{"formula": "Ti3NiSi4", "sg": "Pmc21", "case": "Ta substituting for Ti (site 3 of 3), 16.7% Ta", "xc": "PBEsol", "density of electronic states g(E) within roughly 0.4 eV on either side of the Fermi level [states/eV per atom]": 0.548}
{"formula": "MoCaO4", "case": "(001) surface slab, about 8 Å thick, with selenium in place of the outermost oxygen", "xc": "r²SCAN", "EA [eV]": 4.8}